Simulation summary

According to hybrid DFT (HSE06), IrPdSi2 in Pmc21 has a theoretical VBM–CBM gap of 0.00 eV.

According to SevenNet-0 (machine-learned potential), Nb2Ag in Fmmm (on the lattice of Nb2Cu) (remark: without LO-TO splitting) has a highest optical phonon frequency at Γ of 261 1/cm.